{"compound": "Au3 Hf1", "space_group": "No. 139", "method": "r²SCAN", "imaginary part of the interband dielectric function at 3 eV": 10, "imaginary part of the interband dielectric function at 5 eV": 9.9}
{"compound": "Be3 K4 O5", "space_group": "No. 15", "method": "r²SCAN", "46 component of the elastic stiffness tensor in Voigt notation [GPa]": 6.7}
{"compound": "C2 Ru2 Sr1", "space_group": "No. 70", "method": "r²SCAN", "σ_abs/V for a small spherical nanoparticle in water at λ = 400–700 nm [μm²/μm³]": 12, "σ_abs/V for a small spherical nanoparticle in water at λ = 700–1350 nm [μm²/μm³]": 4.7}
{"compound": "Cu5SiSb", "space_group": "P4/mmm", "method": "r²SCAN", "DOS at EF with SOC [per eV per atom]": 0.23}